tetragonal Co4AgCu3 (I4/mmm, No. 139), +1.6% uniaxial strain along [001] by EAM (force field) => strain energy per atom 0.611 meV per atom, uniaxial stress σ (positive in tension) 1.033 GPa
ZrMo2O8 (C2/c), +1% uniaxial strain along [100] by PBE => strain energy per atom 0.338 meV per atom, uniaxial stress σ (positive in tension) 0.818 GPa